DFT results

With r²SCAN, we obtain for rhombohedral Lu₂O₆ScY (space group No. 146) ((112̄0) in-plane biaxial strain of -0.5%) (remark: doubtful) a m_h* (harmonic average over directions) of 1.254 m_0. Calculations on HfZrSe4 (space group P4/nbm) with GGA-PBE (remark: doubtful) yield a m_h* (harmonic average over directions) of 0.199 m_0. With SCAN, we obtain for tetragonal CaCl₂ (under 3 GPa) a m_h* (harmonic average over directions) of 1.908 m_0. Calculations on cubic HfO₃Sr with DFT-LDA (remark: doubtful) yield a m_h* (harmonic average over directions) of 1.186 m_0. Calculations on orthorhombic Al₅AsP₄ (space group No. 44) (uniaxially strained by -1% along [100]) with r²SCAN yield a m_h* (harmonic average over directions) of 0.439 m_0, an E(ε) − E(0) of 0.919 meV/atom and a uniaxial stress (tension positive) of -1.353 GPa. Calculations on Na2CdSnTe4 (space group I-42m) with vdW-DF-cx (remark: doubtful: the gap is so narrow that the bands may be inverted) yield a m_h* (harmonic average over directions) of 0.479 m_0. With GGA-PBEsol, we obtain for orthorhombic O₆Si₂Sn (space group No. 21) (at the lattice parameters of GeSi₂O₆) (remark: doubtful) a m_h* (harmonic average over directions) of 2.117 m_0. Calculations on alpha-cristobalite-like CO2 (space group P41212) (-3.6% biaxial strain in the (001) plane, other dimensions held) with DFT-LDA yield a m_h* (harmonic average over directions) of 1.359 m_0. Calculations on a nanosheet of AlCuI₄ (strained -0.5% along both in-plane axes) with GGA-PBE (remark: doubtful) yield a m_h* (harmonic average over directions) of 0.827 m_0. With GGA-PBEsol, we obtain for trigonal BGaInN₃ (space group No. 156) a m_h* (harmonic average over directions) of 0.358 m_0. Calculations on trigonal Ge₃MgO₆Zn₂ (space group No. 156) with vdW-DF-cx (remark: doubtful) yield a m_h* (harmonic average over directions) of 6.748 m_0. Calculations on tetragonal AlCa₂O₆Ta (space group No. 87) with RPBE yield a m_h* (harmonic average over directions) of 1.911 m_0. Calculations on rock-salt ClLi (space group No. 225) (biaxially strained by +2% in the (001) plane, cell otherwise fixed) with GGA-PBE (remark: doubtful) yield a m_h* (harmonic average over directions) of 1.220 m_0. Calculations on monoclinic AuCu₇O₄ (space group No. 12) with PBE+D4 (remark: doubtful: the gap is so narrow that the bands may be inverted) yield a m_h* (harmonic average over directions) of 0.530 m_0. Calculations on tetragonal C₂N₄Si (space group No. 122) with GGA-PBEsol (remark: doubtful) yield a m_h* (harmonic average over directions) of 1.196 m_0. With WC, we obtain for cubic O₃SrZr (space group No. 221) (at the lattice parameters of SrTiO₃) a m_h* (harmonic average over directions) of 0.558 m_0. Experiment gives ZnSiP2 (I-42d) a hole mass of 0.4 m_e (300 K, Hall effect). Calculations on chalcopyrite ZnSiP2 (space group I-42d) with GGA-PBE yield a m_h* (harmonic average over directions) of 0.270 m_0. Calculations on orthorhombic AlCsSeTe (space group No. 69) (uniaxially strained by +3% along [010]) with GGA-PBE (remark: doubtful) yield a m_h* (harmonic average over directions) of 0.640 m_0. With r²SCAN, we obtain for orthorhombic CdNa₂O₄Si (space group No. 20) (remark: doubtful) a m_h* (harmonic average over directions) of 3.217 m_0. Calculations on monoclinic Cd₈S₃Se₂Te₃ (space group No. 6) with GGA-PBE yield a m_h* (harmonic average over directions) of 0.158 m_0. Calculations on trigonal MoSeTe₃W (space group No. 156) ((0001) in-plane biaxial strain of -1%) with DFT-LDA (remark: doubtful) yield a m_h* (harmonic average over directions) of 0.610 m_0. With r²SCAN, we obtain for orthorhombic Al₂As₂Ga₂PSb (space group No. 40) a m_h* (harmonic average over directions) of 0.201 m_0 and an energy relative to the Fmm2 ordering of 11.85 meV/atom. Calculations on monoclinic Pt₃S₄Se₄Zr (space group No. 10) with r²SCAN (remark: doubtful: the gap is so narrow that the bands may be inverted) yield a m_h* (harmonic average over directions) of 0.549 m_0. Calculations on rhombohedral Ga₂InO₆Sc (space group No. 146) (applied [11̄00]–[112̄0] shear of +1.5%) with GGA-PBEsol (remark: doubtful) yield a m_h* (harmonic average over directions) of 1.716 m_0. With vdW-DF-C09, we obtain for orthorhombic Hf₂Mg₃O₇ (space group No. 36) (biaxially strained by +4.5% in the (001) plane, cell otherwise fixed) a m_h* (harmonic average over directions) of 0.896 m_0. With DFT-LDA, we obtain for hexagonal AlGaO₆Sc₂ (space group No. 187) (under 8 GPa) a m_h* (harmonic average over directions) of 1.077 m_0. Calculations on 2H-CuO₂Sc (space group No. 194) ((0001) in-plane biaxial strain of -2%) with GGA-PBEsol (remark: doubtful) yield a m_h* (harmonic average over directions) of 1.609 m_0 and a half-trace of the in-plane stress tensor (compression negative) of -5.139 GPa. With r²SCAN, we obtain for Lu2Ge2O5 (space group P-3m1) (at 4.5 GPa) a m_h* (harmonic average over directions) of 1.469 m_0. With PBE+U, we obtain for rhombohedral BCr₂LaO₆ (space group No. 155) (remark: not the ground state) a m_h* (harmonic average over directions) of 1.949 m_0 and a highest spin moment of any atom of 2.800 μB. With revPBE+D3(BJ), we obtain for monoclinic S₂Se (space group No. 5) (under 4 GPa) (remark: doubtful) a m_h* (harmonic average over directions) of 0.322 m_0. With GGA-PBE, we obtain for monoclinic AsHgInS₃ (space group No. 9) ((001) in-plane biaxial strain of +0.75%) a m_h* (harmonic average over directions) of 0.571 m_0, an E(ε) − E(0) of 0.086 meV/atom and a half-trace of the in-plane stress tensor (compression negative) of 0.108 GPa. Calculations on monoclinic Al₂BGaN₄ (space group No. 6) with rSCAN yield a m_h* (harmonic average over directions) of 0.681 m_0.